gaseous Cu(nacnac)(N2), name: (N,N'-dimethyl-2,4-pentanediiminato)(dinitrogen)copper / ωB97X-D3(BJ) / Hirshfeld atomic charge of Cu: 0.38 e / Hirshfeld charge on the N,N'-dimethyl-2,4-pentanediiminato ligand: -0.36 e / Hirshfeld fragment charge of the dinitrogen ligand: -0.02 e